Computed values

| compound | space group | functional | net magnetic moment [μB per atom] |
|---|---|---|---|
| Cr₃YNaO₈ | P3m1 | r²SCAN | 0.46 |